Calculated properties

| Crystal | Case | Theory | Remark | Pair potential V(r) at r = 0.3 Å [eV] | Pair potential V(r) at r = 0.35 Å [eV] | Pair potential V(r) at r = 0.4 Å [eV] | Pair potential V(r) at r = 0.45 Å [eV] | Pair potential V(r) at r = 0.5 Å [eV] | Pair potential V(r) at r = 0.6 Å [eV] |
|---|---|---|---|---|---|---|---|---|---|
| an isolated pair of neutral Zr and Ag atoms | lowest electronic state found, relative to the separate atoms | scalar-relativistic Hartree-Fock | not checked against measurements | 11087.6 | 7604.6 | 5309.4 | 3747.2 | 2731.2 | 1563.9 |